Calculated properties

Crystal & System & Functional & Remark & Result \\
\hline
monoclinic (P21/c) Hf0.5Zr0.5O2 with Sn on 37.5% of the cation sites & stress-free, one quasi-random Sn12Hf10Zr10O64 cell & DFT-PBEsol & not checked against measurements; the monoclinic phase is strongly distorted & mean electronic dielectric constant 5.00 \\
gas-phase DI process e⁻ + B(SH)$_2$ → 2e⁻ + B(SH)⁺ + SH & - & B2GP-PLYP-D3(BJ)//ωB97X-D3(BJ) & not checked against measurements & thermochemical onset at 0 K 12.47 eV \\
Si0.5Ge0.5(100)-(2×1), with one H on each dimer atom & Ru atom (in C12H15Ru; bonded to H and 7 C, and to Si of the surface) of reacted (benzene)(1,3-cyclohexadiene)ruthenium (turned into C12H15Ru (with H from the slab, on Si)), coverage 0.82 per nm² & r2SCAN ΔSCF on r2SCAN+rVV10 geometries & not checked against measurements; one random arrangement of the alloy; other products may be lower; less sure for a transition metal in a compound & core-level Ru 3d5/2 binding-energy shift (relative to Ru bonded to 10 C in gaseous Ru(C6H6)(chd)) -0.64 eV; initial-state part of the Ru 3d5/2 shift (relative to Ru bonded to 10 C in gaseous Ru(C6H6)(chd)) 0.94 eV; final-state (screening) part of the Ru 3d5/2 shift (relative to Ru bonded to 10 C in gaseous Ru(C6H6)(chd)) -1.58 eV \\
pristine ($\bar{1}$11) facet of monoclinic-phase HfO$_2$ & ordered monolayer of the carboxylic acid C11H5F17O2 (R-COOH → RCOO* + H*, R = 1H,1H,2H,2H-perfluorodecyl, H* on a surface anion), packing density 3.44 molecules/nm², 3 per supercell & rev-vdW-DF2 & - & number of gauche defects in the tails 1 per cell; average number of bonds anchoring the adsorbate to the surface 2 per molecule; mean O_ads–Hf_surf bond length 2.23 angstrom \\
hydroxylated tetragonal SrTiO3(001), SrO-ended, with 3.3 OH that bridge two Sr and 3.3 lattice OH per nm² & etch step *Sr + *OH + HF(g) + H2O(g) → *Sr-F + H2O(g) + H2O(g) (HF turning OH into H2O, with H2O as the proton's relay, with its F going to Sr), 1.21 nm² surface cell & r2SCAN+rVV10 & the saddle covers only a later part of the step; the saddle may be that of another motion; the surface is metastable, as it has a lower form & O-Sr distance at the transition state, a bond that the reaction breaks, longer of two 4.14 angstrom; lower bound for the TS imaginary mode (magnitude) 55 cm⁻¹ \\
D022 TiAl$_3$ & D0_22 phase, single-crystalline, specularity parameter p = 0, average over crystal orientations & RPBE + a Boltzmann size-effect model & not checked against measurements; its bulk resistivity comes from a calculation that missed its lab check & resistivity at 295 K for a film thickness of 5 nm 24.2 uOhm cm; resistivity at 295 K for a film thickness of 10 nm 17.7 uOhm cm; resistivity at 295 K for a film thickness of 20 nm 14.2 uOhm cm; resistivity at 295 K for a film thickness of 50 nm 12.1 uOhm cm \\
Mo(110)-(2×1) with 0.5 ML of O in threefold hollow sites & surface Mo atom (bonded to O and 10 Mo, and to Cl of the adsorbate; 1.1 Å below the adsorbate-free surface's top heavy atom; one of 2 alike) beside reacted AlCl3 (split into AlCl2 (on O) and Cl (on Mo)), coverage = 0.89/nm2 & r2SCAN ΔSCF on r2SCAN+rVV10 geometries & its lab check passed, but had no case like this; other products may be lower & E$_B$(Mo 3d5/2) (E$_F$ = 0, calibrated to one experimental line) 228.12 eV; E$_B$(Mo 3d5/2) − E$_B$(substrate Mo 3d5/2) 0.23 eV; initial-state part of BE(Mo 3d5/2) − BE(substrate Mo 3d5/2) 0.38 eV; final-state relaxation term in BE(Mo 3d5/2) − BE(substrate Mo 3d5/2) -0.15 eV \\
Ge & N$_\text{Ge}$-Al$_\text{Ge}$ associate, at the measured lattice, charge -2, atom: N with 1 Al at 1.87 Å and 2 Ge at 1.91 to 1.92 Å, part of the defect & DFT-r2SCAN & - & net Bader charge on N in the ground state -1.67 e \\
one Li atom on free-standing monolayer 1H-MoSe2 with two Se vacancies, one in each face and as close as they can be & - & HSE06+rVV10 on r2SCAN+rVV10 geometries & not checked against measurements & ΔE‡ for passage through the sheet, relative to the landing site 3.49 eV \\
model SiOCH: methylated a-SiO$_2$, 2.8 Si-CH$_3$ nm⁻², 1.4 OH nm⁻² & reaction O-H* + Ru(dmbd)(CO)3 → O-Ru(CO)3(dmbd·H)* (Ru(dmbd)(CO)3 = tricarbonyl(2,3-dimethylbutadiene)ruthenium) at a full inhibitor layer of acetic acid (bound by AcOH + OH* → C2H3O2* + H2O; 0.7 per nm²), at a gas pressure of 10 Pa, in a 1.45 nm² simulation cell & transition-state theory on r2SCAN+rVV10 & not checked against measurements; an unconfirmed saddle; one patch of a glass that a learned potential made; the slab may have a lower form; with estimated vibrations & log10(A / s⁻¹) for the reaction from the adsorbed state at 250 °C 11.9; log10 of the surface reaction rate constant relative to the adsorbed state, k in s⁻¹, T = 250 °C -10.6 \\
non-defect Al-O bond near the interface of a-Al$_2$O$_3$ covered by a-HfO$_2$ & 1.3 Å into the amorphous Al2O3 from interface 1, total charge 0, reaction: Al-O + H2 → Al-H + H-O & r2SCAN+rVV10 & one path at one site in one model; the bonds that change differ from those named; not checked against measurements & energy barrier from the initial state to the transition state 1.32 eV; backward barrier 0.31 eV; reaction energy 1.00 eV \\
bare TiN(100) surface & bis(cyclopentadienyl)ruthenium adsorbed on a full inhibitor layer of acetic acid (bound by AcOH → C2H3O2* + ½ H2; 5.6 per nm²), 1.78 nm² supercell & r2SCAN+rVV10 & not checked against measurements & molecular E$_{ads}$, negative for exothermic adsorption -0.55 eV \\
N$_2$O⁻(g) → N$_2$(g) + O⁻(g) & parent molecule: nitrous oxide & ωB97M-V//ωB97X-D3(BJ) & not checked against measurements; the ion is at best metastable & D(0 K) 0.10 eV \\
oxygen vacancy with incorporated nitrogen near the interface between amorphous Al$_2$O$_3$ and the amorphous InGa$_3$Zn$_2$O$_8$ beneath it & 0.4 Å into the a-Al$_2$O$_3$ from interface 2 & HISS & one site in one model; includes a wider rearrangement of the stack; an unsure charge correction; the same calculation in HSE06 missed its lab check & E$_t$ − E$_v$ (+4/+3), a-InGa$_3$Zn$_2$O$_8$ 2.22 eV; E$_t$ − E$_v$ (+4/+2), a-InGa$_3$Zn$_2$O$_8$ 2.37 eV \\
MgCl$_2$(10$\bar{1}$4) & reaction Mg(CH3CN)2* + 2 Cl* → Mg vacancy + MgCl2(CH3CN)2(g) at a top Mg atom (originally bonded to 5 Cl), 1.56 nm² surface cell & r2SCAN+rVV10 & not checked against measurements; a state may be metastable & energy change on desorption of the etch product 2.96 eV \\
gas-phase dissociative electron attachment e⁻ + V(O)Me2 → V(O)Me + CH3⁻ & - & CCSD(T)//ωB97X-D3(BJ) & not checked against measurements; some of this molecule's thresholds have a large triples correction & thermochemical onset at 0 K 2.63 eV \\